When the gas-phase reaction Ti(OH)(OMe)3 → Ti(OMe)3 + OH is calculated with a collision-limit estimate on ωB97M(2)//PBE0-D3(BJ) (remark: not checked against measurements), the log10(k∞,max/s⁻¹) at 200 °C is -29.2, the log10(k∞,max/s⁻¹) at 300 °C is -20.7 and the log10(k∞,max/s⁻¹) at 400 °C is -14.8.
When a Ga atom (neighbours O at 1.86, 1.89, 1.89, 1.94 and 2.03 Å; nearest metal Ga at 2.66 Å; 3.52 Å from the defect) at an O vacancy (charge +1; the missing O was bonded to 2 Ga; nearest metals Ga at 1.7 Å, Ga at 1.9 Å, Ga at 3.0 Å, Ga at 3.5 Å and Ga at 3.6 Å) in a-Ga2O3 is calculated with r²SCAN (remark: not checked against measurements; a learned potential made the glass; this method's Ga and In couplings were 30 to 70% too small in two measured radicals; the isotropic part lacks core polarization; this form is never the stable one in HSE06), the ⁶⁹Ga isotropic hyperfine coupling constant is -11.3 MHz, the principal ⁶⁹Ga hyperfine coupling constant of smallest magnitude is -11.0 MHz, the intermediate-magnitude principal value of the ⁶⁹Ga hyperfine tensor is -11.2 MHz and the principal ⁶⁹Ga HFCC (largest in magnitude) is -11.6 MHz.
We ran PBE0-D3(BJ)//ωB97X-D3(BJ) on the gas-phase dissociative electron attachment e⁻ + GeMe(vinyl) → Ge(vinyl) + CH3⁻ (remark: not checked against measurements) and found that its Eth (thermochemical, 0 K) is 2.78 eV.
We ran HSE06+rVV10 on r2SCAN+rVV10 geometries on one Sn atom on free-standing graphene with a Stone-Wales defect (remark: not checked against measurements) and found that its barrier to cross the sheet from its landing position is 6.53 eV.
When the wet-chemical oxidation of the Ge-Si bond in SiGe (GeH2(SiH3)-SiH3 cluster) by F⁻-containing aqueous H2O2 (stepwise oxidation by 1 molar preassociated etchant with 3 added explicit waters) is calculated with ωB97M-V/C-PCM//B3LYP-D4 (remark: this method missed its lab check; the change with temperature is unreliable; ωB97M-V's barriers for Ge and SiGe are far above those from measured etch rates), the log10 of the pseudo-first-order Eyring rate constant per bond in s⁻¹ at 80 °C and 1 mol/L preassociated etchant is -1.8.
We ran rev-vdW-DF2//r2SCAN+rVV10 on the reaction HfCl4 → HfCl3* + Cl* at a full inhibitor layer of pyridine (bound by pyridine → C5H4N* + ½ H2; 4.7 per nm²), less one molecule per cell, on bare Cu(111) slab (1.48 nm² supercell) (remark: not checked against measurements; the inhibitors move aside, over an unknown barrier; the top may be a constrained point on the way into the layer) and found that its ETS relative to the separated reactants is -0.44 eV and its inhibitor-induced shift in transition-state energy (inhibited minus uninhibited surface, each at its best site) is 0.19 eV.
We ran PBEsol on r2SCAN geometries on Ga substituting for Al at an intrinsic stacking fault (ISF) on (111) in Al [Fm-3m] (remark: not checked against measurements) and found that its ΔE_seg (site adjacent to the fault plane, nearest position, negative = segregation favored) is -0.031 eV.
When the gas-phase reaction Ge(iPr)4 → GeH(iPr)3 + propene is calculated with ωB97M-V//PBE0-D3(BJ) (remark: not checked against measurements), the molar enthalpy of reaction, Δ_rH_m, at 298 K is 96.5 kJ mol⁻¹, the reaction Gibbs energy, ΔrG, at T = 298 K and p = 1 bar is 37 kJ mol⁻¹, the reaction Gibbs energy, ΔrG, at T = 500 K and p = 1 bar is -4 kJ mol⁻¹ and the reaction Gibbs energy, ΔrG, at T = 700 K and p = 1 bar is -44 kJ mol⁻¹.
We ran r2SCAN ΔSCF on r2SCAN+rVV10 geometries on a C atom (in CO; bonded to O, and to 3 Mo of the surface; one of 2 alike) of the adsorbed product of the step Co(C5H5)(CO)* → Co(C5H5)* + CO* (earlier: CoCp(CO)2 dissociates at its bond to CO) on bare Mo(110) (coverage 0.89 per nm²) (remark: not checked against measurements; the product may have lower forms) and found that its ΔBE(C 1s) vs. C bonded to O and Co in CpCo(CO)2(g), adsorbate-free work function added is -3.68 eV, its initial-state part of the C 1s shift (relative to C bonded to O and Co in gaseous CoCp(CO)2, after adding the adsorbate-free surface's work function) is -0.04 eV and its final-state (screening) part of the C 1s shift (relative to C bonded to O and Co in gaseous CoCp(CO)2, after adding the adsorbate-free surface's work function) is -3.64 eV.
We ran r2SCAN+rVV10 on the band of the wag of NH2 bonded to Si (mixed with the Si-N stretch of NH2 bonded to Si; 2 modes per cell) at the reacting site after the step N-H* + HfCl4 → N-HfCl3* + HCl on α-cristobalite SiO2(101) with 4.9 NH2 per nm² (1.6 nm² cell) (remark: such values missed their lab check in r2SCAN+rVV10; one of several forms of this termination; the product may have lower forms; less sure, as it couples to atoms that were held) and found that its ω_harm (intensity-weighted mean) is 610 1/cm and its harmonic wavenumber after deuteration (H → D) is 478 1/cm.
When the gas-phase reaction Ti(NMe2)3(OMe) → TiH(NMe2)3 + HCHO is calculated with ωB97M-V//PBE0-D3(BJ) (remark: not checked against measurements), the one-step activation enthalpy at 298 K is 241.4 kJ mol⁻¹, the GTS − G_reactants at 298 K and 1 bar, single step is 250 kJ mol⁻¹, the GTS − G_reactants at 500 K and 1 bar, single step is 253 kJ mol⁻¹ and the GTS − G_reactants at 700 K and 1 bar, single step is 256 kJ mol⁻¹.
When the gas-phase reaction SiI3N(C(CH3)(NCH(CH3)2))(CH(CH3)2) → CH3CH(CH3)NC(CH3)NC(CH3)CH3 + SiHI3 is calculated with r2SCAN+rVV10//PBE0-D3(BJ) (remark: the same calculation in ωB97M-V missed its lab check on main-group barriers), the ΔH‡(298 K), single step is 182.1 kJ mol⁻¹.
We ran LAK on r2SCAN geometries on an O atom (bonded to 2 In, 1 Ga and 1 Zn; 2.91 Å from the defect) at an O vacancy holding one H (charge -1; as H on metal; the missing O was bonded to 1 In, 1 Ga and 1 Zn; nearest metals Zn at 1.5 Å, Ga at 1.6 Å, In at 2.4 Å, Ga at 3.1 Å and Zn at 3.3 Å) in amorphous oxide with a metal composition of In:Ga:Zn = 1:3:2 (remark: such values missed their lab check; a learned potential made the glass; the structure isn't a minimum in HSE06; metals trap two of the electrons, and in HSE06 such forms are almost never as stable as charge +1) and found that its C_Q(¹⁷O) is 2.35 MHz.
When a Pt dopant on a Si site (Pt(Si)) in zinc blende SiGe [F-43m] (chemically ordered alloy, total spin moment of 1 μ_B in the -1 charge state and 0 μ_B in the -2 charge state) is calculated with DD-r2SCAN + one-dimensional multiphonon theory with HSE06 coupling (remark: the same atoms are lower as another defect; the spin is unsure; such values missed their lab check badly, and real capture can be far faster), the σn (direct multiphonon, 300 K, q = -1) is 5.7e-17 cm².
We ran r2SCAN+rVV10 on (La, Ta) co-doped rutile TiO2 with 1 La and 1 Ta on Ti sites in 8 formula units (lowest-energy configuration in the search, zero-stress geometry, symmetry P1, a ≤ b along the parent rutile axes) (remark: this method missed its lab check; the rutile cell is partly reconstructed; the cell is polar, so this may be a frozen ferroelectric's response; undoped rutile TiO2 comes out much too soft) and found that its ω_soft (E ∥ a) is 48 1/cm, its soft-mode frequency ωs in the b direction is 214 1/cm, its soft phonon frequency for polarization along c is 104 1/cm, its soft-mode share of the a-axis lattice permittivity is 0.19, its soft-mode fraction of the ionic dielectric constant along b is 0.11 and its soft-mode share of the c-axis lattice permittivity is 0.32.
We ran rev-vdW-DF2 on the band of the Ge-H stretch of GeH bonded to three Ge (one mode per cell) at the reacting site before the step SiH3CH3(g) → SiH2CH3* + H* (at two bonded surface atoms (bare Ge and bare Ge)) on otherwise H-covered Ge(110) (1.4 nm² cell) and found that its ω_harm is 1924 1/cm.
When Ru [P63/mmc] is calculated with PBEsol on rescaled r2SCAN geometries, the Fermi-level density of states D(EF) of the bulk crystal is 0.777 states/(eV atom).
When the surface reaction COOH(a) → CO(a) + OH(a) on Si-terminated MnP-structured RhSi(011) (axes b < a < c) is calculated with rev-vdW-DF2 (remark: the saddle is mainly another motion than the bond's breaking), the transition-state C–O bond length for the bond being broken is 1.39 Å, the imaginary frequency of the transition state (magnitude, rigid slab) is 88 1/cm, the Q_ads^TS (Bader, net) is -0.36 e and the ΔZPE‡ (forward) is -0.04 eV.
When the beryllium–aluminum neutral-atom pair in isolation (lowest state found, referenced to the free atoms) is calculated with scalar-relativistic MP2 (remark: not checked against measurements), the interatomic potential at 0.25 Å is 858.0 eV, the interatomic potential at 0.3 Å is 614.3 eV, the interatomic potential at 0.35 Å is 447.8 eV, the interatomic potential at 0.4 Å is 329.3 eV, the interatomic potential at 0.45 Å is 244.4 eV and the interatomic potential at 0.5 Å is 183.4 eV.
When C_Si at the (011) twin boundary of MnP-type NiSi (substitutional at a Si site 0.9 Å from the GB plane, one solute per 0.66 nm²) is calculated with r²SCAN (remark: not checked against measurements), the energy change on moving the solute from a substitutional site in bulk NiSi to the segregation site is 0.06 eV.
We ran r²SCAN on a Zn atom (neighbours O at 1.93, 1.96, 2.17 and 2.38 Å; H at 1.66 Å; nearest metal In at 2.65 Å; 1.66 Å from the defect) at an O vacancy holding one H (charge -1; as H on metal; the missing O was bonded to 1 In, 1 Ga and 1 Zn; nearest metals Zn at 1.6 Å, In at 2.0 Å, Ga at 2.5 Å, Zn at 3.1 Å and Zn at 3.5 Å) in melt-quenched amorphous InGaZnO4 (quench rate 270 K/ps) (remark: such values missed their lab check; a learned potential made the glass; it may ionize in a larger cell; metals trap two of the electrons, and in HSE06 such forms are almost never as stable as charge +1; includes a lasting rearrangement of the glass) and found that its zinc-67 quadrupolar coupling C_Q is 43.6 MHz and its EFG asymmetry parameter η is 0.36.
When the reaction CH3C(O)OOH + Ge(OH)(GeH3)(SiH3)2 → CH3COOH + Ge(OH)(GeH3)(SiH3)(OSiH3) in aqueous solution (undissociated species, c = 1 mol/L, pure H2O as implicit solvent only) is calculated with r2SCAN-D4/SMD//B3LYP-D4 (remark: checked against only a few measurements), the free energy of reaction ΔGr (T = 25 °C) is -427.4 kJ mol⁻¹.
When gaseous CoCl2(OH2) (name: aquadichlorocobalt) is calculated with binary-encounter-Bethe (BEB) theory on Hartree-Fock orbitals with an ωB97M-V threshold (remark: not checked against measurements; Hartree-Fock's electronic state may differ from DFT's), the maximum total electron ionization cross section σ_max is 11.7 Å² and the electron ionization (EI) cross-section peak energy is 76 eV.
When tricarbonyl(cycloheptatriene)molybdenum adsorbed on a full inhibitor layer of (dimethylamino)trimethylsilane (bound by SiMe3(NMe2) + H* → SiC3H9* + C2H7N; 2.7 per nm²) on amorphous Al2O3 with 7.2 OH/nm² (1.11 nm² supercell) is calculated with ωB97M-V//r2SCAN+rVV10 (remark: not checked against measurements; one patch of a glass that a learned potential made; the slab has a lower form), the molecular adsorption energy, E(surface + molecule) − E(surface) − E(molecule) is -0.89 eV.